With r2SCAN, we obtain for the (110) facet of La5Ag4Cu (P4/mmm) (5.2 Å slab) a near-Fermi-level density of states (DOS, window half-width ≈ 0.2 eV) of 1.401 states/eV per atom.
Calculations on a (110)-oriented slab of NiFe (≈9-Å-thick layer, film plane {100} in the underlying cubic frame, outermost Fe exchanged for Ru) with vdW-DF-cx yield a near-Fermi-level density of states (DOS, window half-width ≈ 0.2 eV) of 1.486 states/eV per atom, an electron spin polarization in an energy window around E_F of 10.97 % and a largest atomic spin magnetic moment of 2.549 Bohr magnetons.